triclinic C<sub>12</sub>H<sub>11</sub>Cl<sub>3</sub>CoN<sub>6</sub> in P-1, #2, under 3 GPa pressure; r²SCAN+D3(BJ); lowest Γ-point phonon frequency excluding acoustic modes (imaginary reported as negative): 29.46 1/cm
tetragonal GeSeS in P4/mbm, #127; PBEsol; formation energy: -0.1 eV atom⁻¹
trigonal GaAgS<sub>2</sub> in P3m1, #156, +1.5% strain applied along the [11-20] axis; SCAN+rVV10 (remark: doubtful: the cells may differ in a second way, such as a distortion that only some of them made, so their differences needn't come from the stated change); average electron effective mass: 0.34 m_0
AgGaSO in P1, P1 order with 55% unlike pairs; PBEsol (remark: doubtful: a label or description may not fit the structure that was computed); median optical transition energy: 5.367 eV; relative energy E<sub>rel</sub> (reference: I212121 ordering): 3.558 meV per atom
Hg2Cd3S4Se in I-4m2; r²SCAN; computed E<sub>g</sub>^dir: 0.672 eV
orthorhombic Fe<sub>5</sub>Pt<sub>6</sub>Co in Cmmm, #65; OFR2; net magnetic moment μ: 1.6 μ_B/atom
Pb2Sn2SeTe3 in C2/m; PBEsol; formation energy: -0.4 eV atom⁻¹
tetragonal AlZn<sub>2</sub>Au<sub>4</sub> in I4/mmm, #139; r²SCAN; cell length a: 6.008 angstrom; cell length c: 6.621 angstrom; density ρ: 13.14 g/cc; average distance from each atom to its closest neighbor: 2.693 angstrom; shortest Zn–neighbor distance in the first coordination shell: 2.693 angstrom; distance from Zn to its farthest first-shell neighbor: 2.693 angstrom